r2SCAN ΔSCF on r2SCAN+rVV10 geometries run on F/AlN(0001) at θ = 0.75 F per surface Al, surface Al atom (bonded to 3 N; 2.1 Å below the adsorbate-free surface's top heavy atom) beside intact adsorbed AlMe3, coverage 1.00 per nm² (remark: its lab check passed, but had no case like this; the slab has an unscreened polarization field; the slab's own field lowers the top's lines by roughly 0.55 eV against the substrate's; its calibration, in a metal, may not carry over; a bond of the surface opens) finished: core-level Al 2p3/2 binding energy (from the vacuum level of the adsorbate-free surface, calibrated to one measured line) = 80.79 eV
r2SCAN ΔSCF on r2SCAN+rVV10 geometries run on hydroxylated α-Al2O3 (0001) facet with bridge-bonded OH at a surface concentration of 15.3/nm², Al atom (in C2H5Al; bonded to 2 C, and to 2 O of the surface) of the adsorbed product of the step O-AlMe2* + O → O-AlMe(CH2)* + OH (earlier: AlMe3 monomer binds at O-H and loses Me as CH4), coverage 0.73 per nm² (remark: its lab check passed, but had no case like this; its calibration, in a metal, may not carry over; the product may have lower forms) finished: core-level Al 2p3/2 binding energy (from the vacuum level of the adsorbate-free surface, calibrated to one measured line) = 77.26 eV